crystal & case & method & ionization energy [eV] \\
\hline
Ti$_{2}$Se$_{3}$S & two-dimensional structure, under an in-plane biaxial strain of +4.5% & HSE06 & 6.9 \\